## chalcopyrite LISe, (102) surface
r2SCAN results
surface energy σ: 0.5 J/m2

## Nb4GaC2 in P63/mmc, (10-10) surface
r2SCAN results
surface energy σ: 2.4 J/m2